When a mercury dopant on a silicon site in zinc-blende SiGe (ordered alloy, ground-state structure in each charge state) is calculated with DFT-r2SCAN (remark: not checked against measurements), the principal value of the isotropic elastic dipole tensor, P, for q = -2 and EF = E_VBM (positive = expansive) is 6.0 eV.
When a ruthenium-on-aluminum antisite in B2 RuAl is calculated with RPBE (remark: not checked against measurements), the isotropic elastic dipole (positive for lattice expansion) is 2.6 eV.
When a substitutional titanium dopant in face-centered cubic Ag is calculated with DFT-PBEsol (remark: this method missed its lab check), the isotropic elastic dipole (positive for lattice expansion) is -0.1 eV.
We ran RPBE on a substitutional zinc dopant in W in Im-3m, #229 (remark: the same calculation in PBEsol missed its lab check) and found that its isotropic elastic dipole (positive for lattice expansion) is -2.5 eV.
When Sn on Ti's site in rock-salt TiN in Fm-3m is calculated with RPBE (remark: not checked against measurements), the isotropic elastic dipole (positive for lattice expansion) is 12.6 eV.
When a palladium interstitial defect in diamond cubic Si (ground-state configuration in each charge state) is calculated with DFT-r2SCAN, the principal value of the isotropic elastic dipole tensor, P, for q = 0 (positive = expansive) is 4.7 eV.
We ran DFT-PBEsol on an antimony dopant on a cobalt site in CaF2-type CoSi2 (remark: not checked against measurements) and found that its isotropic elastic dipole (positive for lattice expansion) is 25.1 eV.
We ran DFT-r2SCAN on a germanium dopant on a nickel site in NiSi2 in Fm-3m, #225 (remark: not checked against measurements) and found that its isotropic elastic dipole (positive for lattice expansion) is 15.9 eV.
When a substitutional beryllium dopant in fcc Cu is calculated with RPBE (remark: the same calculation in PBEsol missed its lab check), the isotropic elastic dipole (positive for lattice expansion) is -2.8 eV.
We ran DFT-r2SCAN on a copper dopant on a gallium site in zinc-blende GaAs in F-43m, #216 (ground-state configuration in each charge state) and found that its principal value of the isotropic elastic dipole tensor, P, for q = -2 and EF = E_VBM (positive = expansive) is -1.9 eV.
We ran DD-r2SCAN on a molybdenum dopant on a silicon site in 3C-SiC in F-43m, #216 (ground-state configuration in each charge state) (remark: not checked against measurements) and found that its principal value of the isotropic elastic dipole tensor, P, for q = 0 (positive = expansive) is 11.2 eV.
We ran DFT-HSE06 on a manganese interstitial defect in diamond-cubic Ge in Fd-3m, #227 (most stable configuration on the diffusion path) (remark: the same calculation in r2SCAN missed its lab check) and found that its principal value of the isotropic elastic dipole tensor, P, for q = +2 and EF = E_VBM (positive = expansive) is 7.6 eV.
When Hf on Al's site in B2 NiAl in Pm-3m is calculated with DFT-PBEsol (remark: not checked against measurements), the isotropic elastic dipole (positive for lattice expansion) is 9.5 eV.
When a substitutional yttrium dopant in C in Fd-3m, #227 (ground-state configuration in each charge state) is calculated with DFT-r2SCAN, the principal value of the isotropic elastic dipole tensor, P, for q = -1 and EF = E_VBM (positive = expansive) is 49.9 eV.
We ran DFT-r2SCAN on a scandium vacancy in L12 Al3Sc (remark: not checked against measurements) and found that its isotropic elastic dipole (positive for lattice expansion) is -3.5 eV.